Calculated properties

LAK on r2SCAN geometries gives an O atom (bonded to 1 In, 1 Ga and 1 Zn at 1.81 to 2.06 Å) in amorphous InGaZnO4 of low density (5.24 g/cm³) (defect-free, quenched sample 6) (remark: such values missed their lab check; a learned potential made the glass) a ¹⁷O NMR quadrupolar coupling parameter C_Q of 4.10 MHz.